DFT results

HgBe3S3Se in R3m, +1% uniaxial strain along [11-20] by DFT-r2SCAN -> energy relative to the unstrained cell 0.562 meV/atom, uniaxial stress, positive in tension 1.012 GPa
Cs4AuCuAs2 in C2/m, +0.75% uniaxial strain along [100] by DFT-PBEsol -> energy relative to the unstrained cell 0.104 meV/atom, uniaxial stress, positive in tension 0.133 GPa
BN in Fmm2, +2% biaxial strain in the (010) plane, other dimensions held by rev-vdW-DF2 (remark: doubtful: two programs disagree under rev-vdW-DF2) -> energy relative to the unstrained cell 22.54 meV/atom
MgO in P42/mnm, -1.5% uniaxial strain along [110], other dimensions held by DFT-r2SCAN -> energy relative to the unstrained cell 1.943 meV/atom, uniaxial stress, positive in tension -2.943 GPa
Pb2Cd2SSe3 in Pm, +1.2% shear strain between [001] and [010] by DFT-PBEsol -> energy relative to the unstrained cell 0.260 meV/atom, shear stress 0.283 GPa
WC-type NbN, -2% biaxial strain in the (10-10) plane by PET-OMat-S (machine-learned potential) -> energy relative to the unstrained cell 20.93 meV/atom, mean in-plane stress, positive in tension -15.53 GPa
BaNiSn3 in I4mm, +1% biaxial strain in the (001) plane by PET-OMAD-S (machine-learned potential) -> energy relative to the unstrained cell 1.616 meV/atom, mean in-plane stress, positive in tension 0.993 GPa
Li2TiN2 in P-3m1, +2.4% uniaxial strain along [1-100], other dimensions held by rev-vdW-DF2 -> energy relative to the unstrained cell 5.593 meV/atom, uniaxial stress, positive in tension 8.193 GPa
Na2LiRhH6 in P-3m1, -0.8% biaxial strain in the (0001) plane by DFT-PBEsol -> energy relative to the unstrained cell 0.317 meV/atom, mean in-plane stress, positive in tension -0.524 GPa
zinc-blende InP in F-43m, +3.6% shear strain between [110] and [001] by PET-OMAD-S (machine-learned potential) -> energy relative to the unstrained cell 4.501 meV/atom, shear stress 1.552 GPa
ZnPd2Cu in Fm-3m, -1.6% biaxial strain in the (110) plane by CHGNet 0.3.0 (machine-learned potential) -> energy relative to the unstrained cell 3.757 meV/atom, mean in-plane stress, positive in tension -2.784 GPa
MgZn2S3 in P3m1, -0.5% biaxial strain in the (0001) plane by DFT-PBEsol -> energy relative to the unstrained cell 0.612 meV/atom, mean in-plane stress, positive in tension -0.693 GPa